Calculated properties

formula	symmetry	case	functional	result
Hf3IrAu2Al3(10-10)	P-62m, hexagonal	17.3 Å thick film	HSE	D(E) averaged from about 0.2 eV below to about 0.2 eV above EF 0.358 states/eV per atom
TiGaAl	I41/amd, tetragonal	-	r2SCAN+SOC	ΔEf -0.49 eV per atom